rhombohedral Sc2SiGeSe6 (R3) was studied in HSE06+D3(BJ), where its polycrystalline shear modulus in the Voigt-Reuss-Hill approximation equals 25.10 GPa, its E_VRH equals 61.81 GPa, its highest zone-center phonon frequency of the computed cell equals 480.6 1/cm, its mixing energy relative to ScSiSe3 and ScGeSe3 in the R-3 structure equals 0.539 meV per atom and its isotropic Poisson ratio (VRH) equals 0.231.
monoclinic AlRuO4 (P2_1/c) was studied in CHGNet 0.3.0 (machine-learned potential), where its polycrystalline shear modulus in the Voigt-Reuss-Hill approximation equals 69.30 GPa, its E_VRH equals 184.0 GPa, its isotropic Poisson ratio (VRH) equals 0.328, its polycrystalline longitudinal sound velocity equals 7.175 km s⁻¹, its shear sound speed (polycrystalline) equals 3.632 km s⁻¹ and its Debye temperature (elastic) equals 560.4 K.
Ti2NSb (R3m) was studied in MACE-MPA-0 (machine-learned potential), where its polycrystalline shear modulus in the Voigt-Reuss-Hill approximation equals 66.14 GPa, its E_VRH equals 174.2 GPa, its C11 equals 263.4 GPa, its C12 equals 117.5 GPa, its C13 equals 104.8 GPa and its C33 equals 248.5 GPa.
monoclinic Rh6Os3NbTa2 (C2/m) was studied in PET-OMAD-S (machine-learned potential), where its polycrystalline shear modulus in the Voigt-Reuss-Hill approximation equals 161.0 GPa, its E_VRH equals 405.5 GPa, its highest zone-center phonon frequency of the computed cell equals 226.8 1/cm, its mixing energy relative to TaOsRh2 and NbOsRh2 in the P4/mmm structure equals 0.234 meV per atom, its isotropic Poisson ratio (VRH) equals 0.260 and its polycrystalline longitudinal sound velocity equals 5.591 km s⁻¹.
rhombohedral Rb3SbF6 (R3) was studied in PBEsol, where its polycrystalline shear modulus in the Voigt-Reuss-Hill approximation equals 7.87 GPa, its E_VRH equals 21.00 GPa, its C11 equals 44.06 GPa, its C12 equals 26.72 GPa, its C13 equals 12.79 GPa and its C33 equals 20.73 GPa.
hexagonal ZnHf4GeC2 (P-6m2) was studied in PBEsol, where its polycrystalline shear modulus in the Voigt-Reuss-Hill approximation equals 87.21 GPa, its E_VRH equals 218.4 GPa, its C11 equals 287.5 GPa, its C12 equals 89.18 GPa, its C13 equals 81.56 GPa and its C33 equals 245.8 GPa.
Within GFN1-xTB (tight binding), InGa3P3Sb (R3m) is found to have a polycrystalline shear modulus in the Voigt-Reuss-Hill approximation of 28.00 GPa, an E_VRH of 73.81 GPa, a C11 of 106.6 GPa, a C12 of 53.29 GPa, a C13 of 40.17 GPa and a C33 of 128.3 GPa.
TaZr2MoP4 (Pmm2) was studied in PET-OMat-S (machine-learned potential), where its polycrystalline shear modulus in the Voigt-Reuss-Hill approximation equals 83.31 GPa, its E_VRH equals 211.6 GPa, its isotropic Poisson ratio (VRH) equals 0.270, its polycrystalline longitudinal sound velocity equals 6.072 km s⁻¹, its shear sound speed (polycrystalline) equals 3.410 km s⁻¹ and its Debye temperature (elastic) equals 440.2 K.
monoclinic Sc3YO8 (Cm) was studied in MACE-MPA-0 (machine-learned potential), where its polycrystalline shear modulus in the Voigt-Reuss-Hill approximation equals 62.22 GPa, its E_VRH equals 166.1 GPa, its isotropic Poisson ratio (VRH) equals 0.335, its polycrystalline longitudinal sound velocity equals 7.708 km s⁻¹, its shear sound speed (polycrystalline) equals 3.839 km s⁻¹ and its Debye temperature (elastic) equals 567.7 K.
tetragonal Co2ZrSr (P4/mmm) was studied in MACE-MPA-0 (machine-learned potential), where its polycrystalline shear modulus in the Voigt-Reuss-Hill approximation equals 30.72 GPa, its E_VRH equals 78.49 GPa, its C11 equals 124.8 GPa, its C12 equals 18.03 GPa, its C13 equals 32.44 GPa and its C33 equals 113.6 GPa.
Within PET-MAD-S 1.6 (machine-learned potential), monoclinic TlGaInSb3 (Cc) is found to have a polycrystalline shear modulus in the Voigt-Reuss-Hill approximation of 20.63 GPa, an E_VRH of 53.41 GPa, an isotropic Poisson ratio (VRH) of 0.295, a polycrystalline longitudinal sound velocity of 3.379 km s⁻¹, a shear sound speed (polycrystalline) of 1.823 km s⁻¹ and a Debye temperature (elastic) of 187.7 K.
cubic Sc6Mg2NO (Fm-3m) was studied in PBEsol, where its polycrystalline shear modulus in the Voigt-Reuss-Hill approximation equals 65.76 GPa, its E_VRH equals 159.6 GPa, its C11 equals 159.9 GPa, its C12 equals 59.13 GPa, its C44 equals 78.59 GPa and its isotropic Poisson ratio (VRH) equals 0.213.
Within PET-OMat-S (machine-learned potential), monoclinic Cd3ZnMg2Se2Te4 (C2) is found to have a polycrystalline shear modulus in the Voigt-Reuss-Hill approximation of 15.36 GPa, an E_VRH of 40.66 GPa, a highest zone-center phonon frequency of the computed cell of 260.5 1/cm, a mixing energy relative to MgZn2SeTe2 and MgCd2SeTe2 in the Imm2 structure of 0.958 meV per atom, an isotropic Poisson ratio (VRH) of 0.324 and a polycrystalline longitudinal sound velocity of 3.494 km s⁻¹.
Within PBEsol, tetragonal Ge9Si (I-4) is found to have a polycrystalline shear modulus in the Voigt-Reuss-Hill approximation of 49.97 GPa, an E_VRH of 121.1 GPa, a C11 of 128.1 GPa, a C12 of 36.73 GPa, a C13 of 45.46 GPa and a C33 of 119.5 GPa.
Within PBEsol, monoclinic SrGe4O9 (C2) is found to have a polycrystalline shear modulus in the Voigt-Reuss-Hill approximation of 49.47 GPa, an E_VRH of 130.6 GPa, an isotropic Poisson ratio (VRH) of 0.320, a polycrystalline longitudinal sound velocity of 6.146 km s⁻¹ and a shear sound speed (polycrystalline) of 3.164 km s⁻¹.
Mg6InAl (P4/mmm) was studied in PET-MAD-S 1.6 (machine-learned potential), where its polycrystalline shear modulus in the Voigt-Reuss-Hill approximation equals 25.31 GPa, its E_VRH equals 63.72 GPa, its C11 equals 70.74 GPa, its C12 equals 30.38 GPa, its C13 equals 30.10 GPa and its C33 equals 73.24 GPa.